Computed values

At the r2SCAN+rVV10 level, a Pca2_1 ZrO2 (111) slab in vacuum (5 cation layers) (ε_biaxial = -1.5%, 1 OH⁻(ads) on P+ and 1 H⁺(ads) on P− per cell of area 44 Å², polar axis ∥ [001]) (remark: not checked against measurements) shows a mean length of the bonds from OH to its 2 coordinating metal ions at the negative polar termination of 2.20 Å and a mean Bader charge of μ_2-OH on the face at the negative end of the polarization of -0.71 e. At the r2SCAN+rVV10 level, a freestanding Hf0.5Zr0.5O2 membrane with (211) faces and 5 cation layers, derived from the antipolar orthorhombic Pbca polymorph (indexed with a = 10.0 Å, b = 5.2 Å, c = 5.1 Å, alternating Hf/Zr layers, coverage of 8 H2O per 90 Å² surface cell on each side) (remark: not checked against measurements; some molecules are loosely bound and turn easily; sensitive to the arrangement of H) shows an average bond length of 2-fold cation-coordinated OH at the termination with the higher vacuum level of 2.15 Å, a mean QTAIM charge of OH bonded to 2 cations at the surface with the higher vacuum energy level of -0.69 e, an average bond length of 3-fold cation-coordinated OH at the termination with the higher vacuum level of 2.27 Å, a mean QTAIM charge of OH bonded to 3 cations at the surface with the higher vacuum energy level of -0.70 e, a mean Bader charge of H2O bound to no cations (at the face with the higher vacuum level) of 0.00 e and an average bond length d of H2O with 1 cation neighbor on the higher-vacuum-level side of 2.28 Å.